Calculated properties

Formula & System & Functional & Remark & Result \\
\hline
the aqueous cleavage of the Si-H bond of Si(SiH3)(OH)2-H (a cluster model of silicon) by acid hydrolysis with H3O⁺ & 3 further explicit waters, etchant at 1 mol/L, direct path with no adduct & LC-ωPBE-D3(BJ)/SMD//B3LYP-D4 & this method missed its lab check; probably too high, as the hydronium must stay beside the bond & Gibbs free energy barrier at 25 °C (largest rise from the reactants or any preceding minimum) 115.4 kJ mol⁻¹; lg(k/s⁻¹) per bond from Eyring theory at 25 °C and c(etchant) = 1 mol/L -7.4 \\
aqueous Ti-O scission with HF$_{2}$⁻ as the etching species (TiF$_{3}$-OTi(OH)$_{3}$ cluster for TiO$_{2}$) & plus 3 explicit H2O, etchant conc. 1 M, route beginning with attachment of the incoming group to the metal & PBE0-D3(BJ)/SMD//B3LYP-D4 & this method missed its lab check; the metal has fewer neighbors than in many solids, so may react far more easily than its film; the metal may hold too few waters; ωB97M-V's barriers on metals are below measured ones; forms with a further bridge, which can be much lower, were left out & Gibbs free energy barrier at 25 °C (largest rise from the reactants or any preceding minimum) 47.1 kJ mol⁻¹; lg(k/s⁻¹) per bond from Eyring theory at 25 °C and c(etchant) = 1 mol/L 4.5 \\
aqueous cleavage of the Si-H bond of Si-H on the dimer of a nine-atom cage cut from Si(100) and capped with H (a cluster model of silicon) by HF with H3O⁺ & adduct-free direct pathway, 1 M etchant as a preformed complex, 3 added explicit waters & ωB97M-V/C-PCM//B3LYP-D4 & this method missed its lab check & Gibbs free energy barrier at 25 °C (largest rise from the reactants or any preceding minimum) 155.5 kJ mol⁻¹; per-bond log10 TST rate (rate in s⁻¹) for 1 M preassociated etchant at T = 25 °C -14.4 \\
rupture of the Si–Cl bond in SiCl$_{2}$(OH)-Cl by hydrolysis in aqueous medium with HF as promoter & 3 additional explicit water molecules, 1 M etchant, associative mechanism & LC-ωPBE-D3(BJ)/SMD//B3LYP-D4 & this method missed its lab check; another of the molecules may react from a side branch more easily & Gibbs free energy barrier at 25 °C (largest rise from the reactants or any preceding minimum) 51.9 kJ mol⁻¹ \\